Computed values

When the etch reaction LaCl3(s) + 2 CF3COOH(g) → LaCl(CF3COO)2(g) + 2 HCl(g) of solid LaCl3 in P63/m is calculated with r2SCAN+rVV10, the ΔE_rxn per atom removed (overall reaction) is 3.07 eV.

We ran CCSD(T)//ωB97X-D3(BJ) on the gas-phase dissociative ionization e⁻ + GeMe3(O2CH) → GeMe2(O2CH)⁺ + CH3 + 2 e⁻ (remark: not checked against measurements) and found that its minimum energy thermochemically required for the reaction at 0 K is 9.58 eV.

We ran binary-encounter-Bethe (BEB) theory on Hartree-Fock orbitals with an ωB97M-V threshold on gaseous CH2Br (name: bromomethyl radical) (remark: this method missed its lab check) and found that its maximum total ionisation cross section by electron impact is 6.73 Å².

We ran r2SCAN ΔSCF on r2SCAN+rVV10 geometries on a surface Ti atom (bonded to 10 Ti, and to C, O and Co of the adsorbate; 0.3 Å below the adsorbate-free surface's top heavy atom) beside the adsorbed product of the step CoCp(CO)2 → Co(C5H5)(CO)* + CO* on bare (0001)-oriented titanium surface (adsorbed at a surface density of 0.84 × 10¹⁴ per cm²) (remark: its lab check passed, but had no case like this; the product may have lower forms) and found that its E_B(Ti 2p3/2) (E_F = 0, calibrated to one experimental line) is 453.52 eV, its Ti 2p3/2 core-level shift with respect to the substrate line is -0.21 eV, its initial-state term of ΔE_B(Ti 2p3/2) relative to the substrate line is -0.24 eV and its final-state contribution to the Ti 2p3/2 core-level shift relative to the substrate peak is 0.03 eV.

When an adatom of Co on free-standing monolayer 1T-HfS2 is calculated with hybrid DFT (HSE06) (remark: depends on the cell's size; the carrier is lower when delocalised; such values missed their lab check), the acceptor ionization energy (0/-1) is 2.41 eV, the transition level ε(0/-1) measured down from the CBM is -0.23 eV and the vacuum-referenced (0/-1) charge transition level is -4.64 eV.

When S-decorated O vacancy near the interface of amorphous Al2O3 on amorphous InGaZnO4 (5.1 Å from interface 1 on the amorphous Al2O3 side) is calculated with hybrid DFT (HSE06) (remark: one site in one model; one charge is only metastable; the glass itself may hold the carrier; the passivant doesn't stay bonded at the defect; the defect moves or rebonds away from this site; includes a wider rearrangement of the stack; this method missed its lab check), the thermodynamic charge-state transition energy (+5/+4) measured from the valence band top of amorphous InGaZnO4 is 0.08 eV.

When V_O near an interface of Hf0.5Zr0.5O2/SiO2/Si(001) (0.1 Å into the amorphous Hf0.5Zr0.5O2 from interface 2, the first interface of SiO2 with Hf0.5Zr0.5O2, at a site bonded to 1 Si + 2 Zr, Fermi level at the VBM of Si, against O2 molecules) is calculated with hybrid DFT (HSE06) (remark: one site in one model; not converged with the cell's size; not checked against measurements), the E^f (q = 0) is 5.49 eV and the E^f (q = -1) is 6.78 eV.

We ran HSEsol on the Y-P pair (Y_Zr–P_Si) in zircon-type ZrSiO4 (charge-state-specific ground-state geometry) (remark: the pair may not be bound; its two charges lie on unlike sites or axes; not checked against measurements) and found that its transition level ε(0/-2) measured from the VBM is 5.99 eV, its pressure dependence of the (0/-2) level above E_V, d(E_T − E_V)/dP is 23 meV/GPa and its pressure coefficient of the depth of the (0/-2) charge transition level below the conduction band edge is 3 meV/GPa.

We ran PBEsol on r2SCAN+rVV10 geometries on a freestanding Hf0.5Zr0.5O2 membrane with (100) faces and 6 cation layers, derived from the centrosymmetric Pbcn polymorph (layered order with alternate Hf and Zr planes, 4.9 × 5.7 × 5.2 Å reference cell for indices, -3% biaxial lattice strain, no surface passivation) (remark: not checked against measurements; it may have no barrier to the lower form; only metastable) and found that its surface formation energy (mean of both faces, relative to the equally strained crystal) is 1.9 J m⁻², its energy difference ΔE relative to the undeformed monoclinic (P21/c) bulk crystal is 723.0 meV per cation and its absolute vacuum-level difference between the two surfaces is 0.27 eV.

When a Cu dopant on a Zr site in monoclinic zirconium oxide (total magnetic moment 1 μB for q = 0 and 0 μB for q = -1) is calculated with HISS (remark: the spin is unsure; a lower electronic state was found; the host also self-traps holes; such values missed their lab check), the vertical PL energy, valence band hole captured by the defect at q = -1 is 0.15 eV and the vertical optical ionization energy, hole to the valence band, initial charge state 0 is 3.23 eV.

When the precursor complex in the gas-phase ligand metathesis of MoI4 with SiCl4 giving MoClI3 and SiCl3I (in the S = 1 spin state) is calculated with r2SCAN-D4//ωB97X-D3(BJ) (remark: not checked against measurements), the H(298 K) − ΣH(free reactants, 298 K) is -6.6 kJ/mol.

When the removal of one surface atom as Ru(g) on initially bare Ru(10-10), after adsorbing 6.5 I per nm² (0.92 nm² cell) is calculated with RPBE//r2SCAN+rVV10 (remark: not checked against measurements; an upper bound; its electronic state is in doubt; r2SCAN+rVV10's magnetism here may be an artefact), the energy of removal at the most favourable site found, using surface ligands where any are needed is 6.66 eV.

We ran HSE06 (partly with r2SCAN force constants) + T-matrix and Boltzmann transport on an As dopant on an O site in bixbyite indium sesquioxide (1E20 defects/cm3 of charge +3, As shifted off its lattice site (interstitial-like, adjacent vacancy), phonon scattering by carriers not included) (remark: the same calculation in r2SCAN missed its lab check on dopants that give free carriers; the defect's scattering is probably a little low) and found that its phonon thermal conductivity degradation (T = 300 K) is 44 % and its defect contribution to the thermal resistivity at 300 K is 61 m K/kW.

When C on O's site next to interstitial Li in alpha-quartz SiO2 in P3221 (in its lowest form at each charge) is calculated with DFT (r2SCAN) (remark: not checked against measurements), the relaxation volume ΔV_rel of the 0 charge state is 12.5 Å³.

When Si diffusion along the Σ5 (210)[001] symmetric tilt grain boundary in bcc W is calculated with RPBE (remark: the same calculation in r2SCAN missed its lab check; may depend on the cell's width), the activation energy Q for diffusion parallel to [001], incl. any defect formation is 3.28 eV, the change in diffusion activation energy from bulk to boundary (direction of lowest activation energy) is -1.40 eV and the E_a,gb(min) − E_a,bulk + ΔE_seg is -3.54 eV.

We ran rev-vdW-DF2 on atomic I adsorbed on Si-terminated C54-TiSi2(111) precovered with 3.7 N(CH3)2 per nm² (lateral cell area: 1.36 nm²) (remark: this method missed its lab check on clean surfaces) and found that its E_ad (negative = bound) is -2.32 eV and its shift in adsorption energy vs. the clean surface (positive if weaker) is 0.14 eV.

We ran DFT-LDA on ferroelectric Pca21-phase Hf0.5Zr0.5O2 with uncompensated V_O (3.12% of O sites) ((111) epitaxial film, biaxial strain of 0%, alloy modelled by one Hf16Zr16O62 SQS, spatially uniform switching by oxygen transit through the metal planes, via Pbcm) (remark: not checked against measurements) and found that its energy barrier to polarisation reversal, ΔE_b is 130.9 meV per formula unit, its ΔE between final and initial polarization states, E_final − E_initial, with dopants kept on their original sites is 1.6 meV per formula unit and its spontaneous polarization P_s (half the switched charge along c) is 64.5 μC/cm².

We ran LC-ωPBE-D3(BJ)/SMD//B3LYP-D4 with no outer waters and a literature proton hydration energy on [Ru(C2O4)2(H2O)2]⁻ = [Ru(C2O4)2(OH)(H2O)]²⁻ + H⁺ (aqueous) (ligand, in any protonation state: oxalate) (remark: the same calculation in ωB97M-V/SMD missed its lab check; the method's mean absolute error on like measurements is 4.1 log units) and found that its acidity constant pK_a at 25 °C is 6.2.

We ran DFT (r2SCAN) on a native O interstitial in rock-salt magnesia (tetrahedral T_d center with net charge -2) and found that its interatomic distance d_O–Mg from the defect O, averaged over 4 adjacent Mg atoms is 1.832 Å and its net spin magnetic moment is 0 Bohr magnetons.

We ran RPBE on rescaled r2SCAN geometries on a suspended (110)-oriented film, 1.3 nm in thickness, of scandium trialuminide in Pm-3m, #221 (9 atomic layers, Al-terminated on both sides, ordered N adlayer of 4.2 atoms/nm² on the top surface, T = 300 K, transport along [1-10]) (remark: not checked against measurements) and found that its ballistic electrical conductance per unit width with a rigid -0.2 eV shift of the Fermi level is 4.22 G₀/nm, its ballistic electrical conductance per unit width with a rigid -0.1 eV shift of the Fermi level is 4.68 G₀/nm, its ballistic electrical conductance per unit width with a rigid +0.1 eV shift of the Fermi level is 4.78 G₀/nm and its ballistic electrical conductance per unit width with a rigid +0.2 eV shift of the Fermi level is 4.84 G₀/nm.

When an O atom (bonded to 1 Ga and 2 Zn; 2.81 Å from the defect) at interstitial H (charge -1; as a hydroxyl; nearest metals Zn at 2.4 Å, Zn at 2.4 Å, Zn at 2.7 Å, Zn at 2.9 Å and Ga at 3.3 Å) in amorphous Ga-Zn oxide (Ga:Zn = 1:2) is calculated with LAK on r2SCAN geometries (remark: such values missed their lab check; a learned potential made the glass; metals trap two of the electrons, and in HSE06 such forms are almost never as stable as charge +1; includes a lasting rearrangement of the glass), the ¹⁷O NMR quadrupolar coupling parameter C_Q is 3.51 MHz.

When Mg on Si's site next to P on C's site in 4H-SiC in P63mc (4H polytype, charge +1, nearly C3v symmetry, local vibrational mode: the 2nd highest of 3, mostly of atoms other than the defect's Mg, in a phonon gap) is calculated with DFT (r2SCAN) (remark: its lab check passed, but had no case like this; the ground state's spin is unsure), the vibrational frequency in the harmonic approximation is 713 cm⁻¹, the harmonic frequency calculated in the 96-atom host supercell with one k-point is 719 cm⁻¹ and the harmonic frequency with ¹³C replacing one ¹²C atom 2.48 Å from the defect's Mg is 701 cm⁻¹.

We ran hybrid DFT (HSE06) on the Si-F pair (Si_Y–F_O) in C-type yttrium(III) oxide (charge-state-specific ground-state geometry) (remark: not checked against measurements) and found that its minimum principal component of the elastic dipole tensor for q = 0 (positive = expansive) is -9.0 eV, its second-largest principal component of the elastic dipole tensor for charge state 0 (positive if the defect expands the lattice) is -4.7 eV and its maximum eigenvalue of the elastic dipole tensor P_ij for q = 0 (positive = expansive) is 8.6 eV.

We ran DFT (PBEsol) on a suspended (0001)-oriented film, 3.96 nm in thickness, of cobalt in P63/mmc, #194 (20-atomic-layer-thick film) (remark: this method missed its lab check on elements' work functions) and found that its work function is 5.12 eV.

We ran DFT (r2SCAN) on an In atom (bonded to 5 O and 1 H; to 6 O without the defect; 2.09 Å from the defect) at an O vacancy holding two H (charge +2; as one H on metal and a hydroxyl; the missing O was bonded to 3 In and 1 Zn; nearest metals In at 2.2 Å, In at 2.4 Å, Zn at 2.5 Å, In at 3.1 Å and In at 3.2 Å) in amorphous In-Ga-Zn-O (In:Ga:Zn = 1:3:6) (remark: not checked against measurements; a learned potential made the glass; without the cell's charged background, about 0.2 eV higher per unit of positive charge; with the core hole its sign may differ) and found that its In 1s binding energy shift without final-state effects, relative to the In average in the defect-free film is 0.55 eV and its defect-induced initial-state shift in the In 1s binding energy of the same atom is 0.53 eV.

We ran HSE06 (partly with r2SCAN force constants) + T-matrix and Boltzmann transport on substitutional Te in c-silicon (neutral charge state, defect density 1×10²⁰ cm⁻³) (remark: the same calculation in r2SCAN missed its lab check; rough, as its electronic state depends on the k-points; the force constants are rough) and found that its phonon thermal conductivity at 300 K with the defect's mass mismatch but unchanged force constants is 76.8 W/(m·K) and its phonon thermal conductivity at 300 K with defect-induced force-constant changes but no mass difference is 84.4 W/(m·K).

When an O atom (bonded to 3 Ga; 3.64 Å from the defect) at interstitial H (charge -1; as a hydroxyl; nearest metals Ga at 2.4 Å, Ga at 2.5 Å, Ga at 2.6 Å, Ga at 3.1 Å and Ga at 3.2 Å) in amorphous oxide of Ga and Zn in the atomic ratio 5:1 is calculated with HSE06 on r2SCAN geometries (remark: such values missed their lab check; a learned potential made the glass; metals trap two of the electrons; includes a lasting rearrangement of the glass), the ¹⁷O NMR quadrupolar coupling parameter C_Q is 7.21 MHz.

When the Ge-Be pair (Ge_Al–Be_Al) in wurtzite aluminum nitride (charge -1, spin 1/2, about Cs symmetry, nucleus: Al with 4 N at 1.89 to 1.90 Å, 5.19 Å from the atom with the most spin, mean of 2 alike) is calculated with DD-PBE0 on HSE06 geometries (remark: this charge is never the stable one; rough, as it's sensitive to the k-mesh; the isotropic part lacks core polarization), the ²⁷Al isotropic hyperfine coupling constant is 20.4 MHz and the ²⁷Al anisotropic hyperfine constant b (A∥ = a + 2b) is 0.50 MHz.

When the band of the rock of NH2 bonded to two Si (one mode per cell) at the reacting site after the step N-MoF5* + NH3 → N-MoF4(NH2)* + HF (earlier: MoF6 binds at N-H and loses F as HF; one surface proton had also moved) on NH2/NH-terminated β-Si3N4(0001) (6.0 NH2 nm⁻², 6.0 NH nm⁻²) (A_cell = 1.5 nm²) is calculated with rev-vdW-DF2 (remark: not checked against measurements; the product may have lower forms; less sure, as it couples to atoms that were held), the IR band intensity per simulation cell (electric field along the surface normal) is 5.9 km/mol.

We ran DFT (r2SCAN) on B at the Rh(111)/Ti(0001) coincidence interface (area per solute 1.00 nm², surface cell ratio 16:13, relative rotation 13.9°, residual Ti strain 1.6% / 1.6%) (remark: this method missed its lab check; an idealized interface, with no sites tried inside the Ti; a lower structure may exist; a lower, rearranged form on a fracture surface isn't counted; the conductor would break within itself first) and found that its Δ(2γ_int) per solute atom in the Rice-Wang model, solute on the Ti fracture surface (negative = embrittling) is 1.14 eV and its segregation-induced change in ideal work of fracture per unit area, solute ending up on the Ti fracture surface is 0.18 J m⁻².

When an F atom (in F3S; bonded to S; F-S 1.59 Å) of reacted SF4 (split into F3S (on Ge) and F (on Si)) on Si0.5Ge0.5(100)-(2×1), with one H on each dimer atom (coverage 0.82 per nm²) is calculated with PBEsol ΔSCF on r2SCAN+rVV10 geometries (remark: not checked against measurements; one random arrangement of the alloy; other products may be lower; less sure, as electrons probably drifted into a level that the hole pulls down), the F 1s CLS relative to gas-phase SF4 (F bonded to S, averaged over 4 atoms) is -2.91 eV.

When the aqueous cleavage of the Si-Ge bond of Si(GeH3)(OH)F-GeH3 (a cluster model of SiGe) by HF (3 further explicit waters, etchant at 1 mol/L, associative path) is calculated with B3LYP-D4/C-PCM (remark: this method missed its lab check; ωB97M-V's barriers for Ge and SiGe are far above those from measured etch rates), the Gibbs free energy increase at 25 °C between the two points that define the ωB97M-V barrier is 74.5 kJ/mol.